DFT results

Task: estimate the DFT-LDA result for boron nitride (space group P-6m2).
Answer: E_f -1.51 eV/atom
Measurements on BN (hexagonal, P63/mmc) find a formation enthalpy of -254.4 kJ/mol, or -1.318 eV/atom (298 K).

Task: estimate the HSE06 hybrid DFT result for Ge4SeS3 (space group Pm).
Answer: computed VBM–CBM gap 1.64 eV

Q: What does DD-RSH-CAM+SOC give for Cs4BeAs2 (space group R-3m)?
A: The computed direct band gap is 2.303 eV.

Q: What does DFT (PBEsol) give for Hf3SnS8 (space group P2)?
A: The K0 is 78 GPa.

Task: estimate the r2SCAN meta-GGA result for ZnCd3SSe2Te (space group Cm).
Answer: frequency of the lowest Γ-point optical mode (negative values denote imaginary frequencies) 32.53 cm^-1

Q: What does r2SCAN meta-GGA give for Zr5WC3 (space group P3m1) (remark: doubtful)?
A: The D(E) averaged from about 0.2 eV below to about 0.2 eV above EF is 0.727 states/eV per atom.

Q: What does MACE-MPA-0+D3(BJ) (machine-learned potential) give for Sb2SSe2 (space group C2/m) (remark: doubtful: it relaxed to a cell whose proportions differ from the given one's by over 8%)?
A: The Voigt–Reuss–Hill shear modulus is 11.20 GPa, the Young's modulus (Voigt–Reuss–Hill average) is 28.61 GPa, the highest Γ-point phonon frequency of the simulation cell is 257.3 cm^-1 and the ν (Hill average) is 0.277.

Task: estimate the PET-OMat-S (machine-learned potential) result for NiCu4Al5 (space group P4/mmm).
Answer: frequency of the lowest Γ-point optical mode (negative values denote imaginary frequencies) 71.77 cm^-1

Task: estimate the PET-OMAD-S (machine-learned potential) result for RbKAuBi (space group P2_1/m).
Answer: volume per atom 36.1 Å³ per atom

Q: What does PET-OMat-S (machine-learned potential) give for BeAu2SiTe4 (space group I-4) (remark: without LO-TO splitting)?
A: The highest phonon wavenumber at q = 0 (without LO–TO splitting) is 417 cm^-1.

Q: What does PBEsol0 give for Y4InAl2N7 (space group R3m) (on the lattice of Sc4InAl2N7)?
A: The computed VBM–CBM gap is 2.06 eV.

Q: What does DFT (PBEsol) give for IrCuAl2 (space group P-6m2)?
A: The Debye temperature from elastic wave velocities is 392.4 K.

Q: What does r2SCAN meta-GGA give for LuSbO4 (space group I4_1/a) (remark: doubtful: two programs disagree under PBEsol)?
A: The frequency of the lowest Γ-point optical mode (negative values denote imaginary frequencies) is 67.22 cm^-1.

Task: estimate the PET-OMAD-S (machine-learned potential) result for Cd2Hg4Te3SSe2 (space group P1).
Answer: Voigt–Reuss–Hill shear modulus 12.99 GPa, Young's modulus (Voigt–Reuss–Hill average) 35.58 GPa, highest Γ-point phonon frequency of the simulation cell 248.5 cm^-1, enthalpy of mixing ΔH_mix from the Cmc21 end members CdHg2S2Se and CdHg2Te2Se 7.165 meV per atom, ν (Hill average) 0.370 and aggregate compressional wave velocity VP 2.954 km/s

Task: estimate the HSE06 hybrid DFT result for Ge3Pb3C2 (space group Cm).
Answer: D(E) averaged from about 0.2 eV below to about 0.2 eV above EF 0.175 states/eV per atom

Q: What does MGGAC give for FrMnBr3 (space group P6_3/mmc) (remark: not the ground state)?
A: The magnetic moment is 1.00 Bohr magnetons per atom.

Task: estimate the HSE06 hybrid DFT result for Ga2AlSb3 (space group C222).
Answer: computed VBM–CBM gap 1.03 eV

Q: What does r2SCAN+D3(BJ)-ATM give for indium vanadate (space group I4_1/amd)?
A: The direction-averaged optical dielectric constant is 4.441, the isotropically averaged refractive index n(λ → ∞) is 2.107 and the refractive index difference ne − no is 0.137.

Task: estimate the DFT (PBEsol) result for ScZr2N3 (space group P-3m1).
Answer: frequency of the lowest Γ-point optical mode (negative values denote imaginary frequencies) 150.6 cm^-1

Q: What does r2SCAN+D3(BJ)-ATM+SOC give for GeP2 (space group Pa-3)?
A: The D(E) averaged from about 0.4 eV below to about 0.4 eV above EF is 0.213 states/eV per atom.

Q: What does HSE06 hybrid DFT give for Cs2KLa3Te5Se (space group P1) (remark: doubtful: it includes the strain energy of another functional's geometry)?
A: The enthalpy of mixing ΔH_mix from the C2/m end members Cs2KLa3Te6 and Cs2KLa3Se6 is 4.043 meV per atom.

Task: estimate the r2SCAN+D3(BJ)-ATM result for BaAgAuF6 (space group C2) (+6.75% shear strain between [001] and [010]).
Answer: strain energy per atom 0.216 meV per atom and shear stress component 0.079 GPa

Task: estimate the MACE-MPA-0 (machine-learned potential) result for ordered Si0.25Ge0.75O2 (space group P-4) (-2.4% biaxial strain in the (001) plane).
Answer: frequency of the lowest Γ-point optical mode (negative values denote imaginary frequencies) 43.52 cm^-1

Task: estimate the r2SCAN+D3(BJ)-ATM result for Ca5Se4Te (space group I4/m) (-3% biaxial strain in the (001) plane).
Answer: volume per atom 25.6 Å³ per atom